Compound	Space group	Case	Method	Electronic DOS in a window of about ±0.4 eV centered on the Fermi energy [states/eV per atom]	Spin polarisation near the Fermi level [%]	Total magnetic moment per cell [Bohr magnetons]	Maximum atom-resolved spin moment [Bohr magnetons]
Co3 Rh1	R-3m, no. 166	nickel dopant on a cobalt site (site 4 of 4), 4.17% Ni	r2SCAN meta-GGA	0.889	-59.97	49.74	2.125